DFT results

the lithium protactinium oxide LiPaO3 [I4_1/amd] was studied in hybrid DFT (HSE06), where its calculated bandgap equals 4.2 eV.
Within DFT (r2SCAN), CuMg30InV16O72 [P3] is found to have a calculated bandgap of 0.5 eV.
the gallium aluminum selenide GaAl5Se6 [C2/m] was studied in hybrid DFT (HSE06), where its calculated bandgap equals 1.8 eV.
Within r2SCAN+rVV10, the barium mercury telluride BaHgTe2 [I4/mcm] is found to have a calculated bandgap of 0.7 eV.
Within DD-r2SCANH with spin-orbit coupling, Lu2O2Te [Amm2] is found to have a calculated bandgap of 2.2 eV.
TlGa(SO4)2F2 [P21/c] was studied in hybrid DFT (HSE06), where its calculated bandgap equals 4.3 eV.
Within DD-r2SCANH with spin-orbit coupling, the calcium lead zirconium oxide Ca2PbZrO6 [R3] is found to have a calculated bandgap of 4.5 eV.
Within DD-r2SCANH with spin-orbit coupling, chalcopyrite silver aluminum ditelluride is found to have a calculated bandgap of 2.2 eV. As measured, it has a band gap of 2.27 eV (chalcopyrite, 300 K).
Ba4Bi3ReO12 [R3c] was studied in hybrid DFT (HSE06), where its calculated bandgap equals 2.0 eV.
Within hybrid DFT (HSE06), the vanadium tungsten oxide V2W10O33 [P-1] is found to have a calculated bandgap of 0.0 eV.
AgRhSe2 [R3m] was studied in r2SCANh, where its calculated bandgap equals 1.0 eV.
Pt13Te15 [R3m] was studied in r2SCAN+D4, where its calculated bandgap equals 0.0 eV.
Pb4Zr3TiO12 [Pm] was studied in r2SCAN+rVV10, where its calculated bandgap equals 3.2 eV.
Within hybrid DFT (HSE06), Bi2V4O13 [Cmc21] is found to have a calculated bandgap of 2.4 eV.
Within hybrid DFT (HSE06), the lanthanum bismuth niobium oxide La12BiNb3O28 [P1] is found to have a calculated bandgap of 3.2 eV.
Within r2SCAN+U, NiCr2O7 (nickel(II) dichromate) [R-3] is found to have a calculated bandgap of 2.3 eV.
CaCdFeGaO5 [P2_12_12_1] was studied in hybrid DFT (HSE06), where its calculated bandgap equals 2.8 eV.
KLiBa2B12Se2 [Imm2] was studied in DFT (r2SCAN), where its calculated bandgap equals 0.0 eV.
Within DFT (r2SCAN), the Sc-Co-Ga compound Sc2CoGa [Amm2] is found to have a calculated bandgap of 0.0 eV.
TiO2 [Fd-3m] was studied in DFT (r2SCAN), where its calculated bandgap equals 2.2 eV. Measurements on TiO2 (phase not stated) find a band gap of 3.2 eV (bulk).
Within hybrid DFT (HSE06), RbAlTe2 [C2/c] is found to have a calculated bandgap of 2.7 eV.
the Mg-Hg compound MgHg2 [P6_3/mmc] was studied in hybrid DFT (HSE06), where its calculated bandgap equals 0.0 eV. In the lab, MgHg2 (tI6 (MoSi2), I4/mmm) shows a band gap of 0 eV (a metal, no gap).
the sodium magnesium rhodium fluoride Na15MgRh8F48 [P312] was studied in hybrid DFT (HSE06), where its calculated bandgap equals 0.0 eV.
the bismuth scandium oxide BiScO4 [Cmmm] was studied in DFT (r2SCAN), where its calculated bandgap equals 0.7 eV.
Within r2SCAN+rVV10, the Rb-Ag-Cd compound Rb3Ag11Cd10 [P-6] is found to have a calculated bandgap of 0.0 eV.
K15CuSi16O16N16 [P1] was studied in hybrid DFT (HSE06), where its calculated bandgap equals 5.1 eV.
Ba3SrZrW3O6N6 [Cc] was studied in r2SCAN+rVV10, where its calculated bandgap equals 1.1 eV.
BaHfSeS2 [Pnma] was studied in hybrid DFT (HSE06), where its calculated bandgap equals 1.6 eV.
Within r2SCAN+rVV10, the scandium hafnium nitride Sc3Hf2N5 [I4/mmm] is found to have a calculated bandgap of 0.0 eV.
Within hybrid DFT (HSE06), monoclinic indium digermanate is found to have a calculated bandgap of 3.9 eV. Experiment gives In2Ge2O7 (C2/m) a band gap of 4.43 eV.
Within r2SCANh, the radium calcium tungsten oxide RaCa7W8O32 [C2] is found to have a calculated bandgap of 5.5 eV.
the calcium tin ruthenium oxide Ca15Sn16RuO48 [R3] was studied in B3LYP, where its calculated bandgap equals 2.2 eV.